Calculated properties

Q: What does r2SCAN give for half-Heusler NbFeSb?
A: The energy of formation is -0.25 eV/atom.

Task: estimate the r²SCAN+rVV10 result for LaNb(PO4)2(SO4) (Cc).
Answer: net moment 0.00 μB/atom